formula & system & theory & remark & quadrupole coupling eQVzz/h of ⁹¹Zr [MHz] & net spin on the atom (in its Voronoi cell) [electrons] \\
\hline
monoclinic ZrO$_2$ & Ca incorporated on the Zr sublattice adjacent to Cl incorporated on the O sublattice (CaZr–ClO), charge 0, spin 1/2, on the O site with 3 Zr at a mean 2.09 Å, about C1 symmetry, nucleus: Zr with 7 O at 2.07 to 2.29 Å and 1 Cl at 2.87 Å, 2.13 Å from the atom with the most spin & PBEsol on HSE06 geometries & this charge is never the stable one & -24.3 & -0.009 \\